First-principles data

r²SCAN+rVV10 predicts that a 6-layer stack of MoS2 in AbA BcB CaC BcB CaC BcB stacking (sites lettered from the bottom, anions in capitals) (remark: not checked against measurements) has a VBM at Γ relative to the vacuum level above of -5.476 eV, a layer 1 character of the valence-band maximum (bottom layer = 1) of 2 %, a layer 2 character of the valence-band maximum (bottom layer = 1) of 14 %, a layer 3 character of the valence-band maximum (bottom layer = 1) of 31 %, a layer 4 character of the valence-band maximum (bottom layer = 1) of 30 % and a layer 5 character of the valence-band maximum (bottom layer = 1) of 20 %.
r²SCAN+rVV10 predicts that the fluorinated (111) surface of bixbyite Y2O3 with 3.1 bridging F atoms per nm², following adsorption of 2.1 HF per nm² (1.94 nm² supercell) has a Q_Bader (mean, before modification) of surface O that ends up bonded to 1 added H of -1.45 e, an average Bader charge on surface O atoms with 1 added H, after surface modification of -1.35 e, a starting mean length of the surviving O–Y back bonds at surface O to which 1 added H will be bonded of 2.206 Å and an avg. O-Y back bond length, modified surface, intact bonds, surface O with 1 added H of 2.482 Å.
PBE0-D3(BJ)//ωB97X-D3(BJ) predicts that the gas-phase dissociation Cu(nacnac)(C2H4) → Cu(C2H4) + nacnac (nacnac: N,N'-dimethyl-2,4-pentanediiminato) (remark: not checked against measurements) has a ΔE_diss(0 K) of 4.58 eV.
dielectric-dependent range-separated hybrid r²SCAN predicts that an adatom of Ti on free-standing monolayer WS2 (2H) under 2% biaxial tension (remark: such values missed their lab check) has a (2+/+) level relative to the valence band maximum of 0.35 eV, a (2+/+) level's depth below the conduction band minimum of 2.07 eV, a (+2/+1) transition level referenced to vacuum of -5.97 eV, a (+/0) level relative to the valence band maximum of 1.06 eV, a (+/0) level's depth below the conduction band minimum of 1.36 eV and a (+1/0) transition level referenced to vacuum of -5.26 eV.
DD-r²SCAN predicts that the P–Hf complex (P_Ge–Hf_Ge) in α-quartz germanium dioxide (P3121, trigonal) (lowest formation energy configuration for each q) (remark: not checked against measurements) has a relaxation volume in charge state +1 with the Fermi level at the valence band maximum of 8.9 Å^3, an Ω_rel for q = +1 with EF at the conduction-band minimum of 16.5 Å^3, a change in formation energy per unit tensile biaxial strain in the (001) plane for charge state +1 with the Fermi level at the valence band maximum of -36 meV/%, a strain derivative of the defect formation energy for uniaxial stress along [100] (tensile strain positive), charge state +1, EF at the VBM, minimum over defect orientations of -42 meV/% and a formation energy change per unit tensile strain under [100] uniaxial stress, highest value over orientations, q = +1, EF at the valence band maximum of 38 meV/%.
r2SCAN gives an H atom (no metal; nearest O at 2.08 and 2.44 Å) with the most spin in its sphere at interstitial H (charge 0; as unbonded H; nearest metals Zn at 2.4 Å, Ga at 2.6 Å, Ga at 2.7 Å, Ga at 2.7 Å and Ga at 2.8 Å) in amorphous Ga-Zn oxide (Ga:Zn = 5:1) (remark: a learned potential made the glass; this form is never the stable one in HSE06) a spin-up minus spin-down s-electron count in the atomic PAW sphere of 0.327 electrons.
ωB97M-V//ωB97X-D3(BJ) gives an intermediate of the gas-phase ligand exchange Ru(acac)3 + BH3 → RuH(acac)2 + BH2OC(CH3)(CHC(CH3)(O)) (doublet, with both the old and the new bonds; acac: acetylacetonate) (remark: not checked against measurements) a H_rel (298 K, separated reactants as zero) of -66.9 kJ/mol.
RPBE on r²SCAN geometries gives Sc diffusion by exchange with a vacancy in hexagonal Ti2AlN (P63/mmc, hexagonal) (occupying the Al lattice site, associated with a missing Al atom) (remark: the same calculation in r2SCAN missed its lab check; an upper bound; diffusion in real samples may be far faster) an activation energy of diffusion with equilibrium vacancies, referenced to bulk Al of 3.69 eV.